1. amorphous SiO2 surface with an OH density of 4.1 nm⁻², reaction W(CO)6 → W(CO)5* + CO, 1.45 nm² cell: HSE06-D3(BJ)//r2SCAN+rVV10 (remark: r2SCAN+rVV10 missed its lab check on barriers; one patch of a glass that a learned potential made; the slab has a lower form) activation barrier (from the adsorbed state) 1.36 eV, transition-state energy (relative to the separated reactants) 0.44 eV